Computed values

formula	case	theory	remark	mean length of the stretching bonds [Å]
OH-terminated α-cristobalite SiO2(101) with 4.9 single Si-OH groups per nm²	band of the O-H stretch of OH bonded to Hf (the lower in wavenumber of 2 such; one mode per cell) at the reacting site after the step O-HfCl2(OH)* + H2O → O-HfCl(OH)2* + HCl (earlier: HfCl4 binds at O-H and loses Cl as HCl, then H2O replaces the grafted group's Cl with OH, releasing HCl), simulation cell of 1.6 nm²	PBEsol	the product may have lower forms	0.972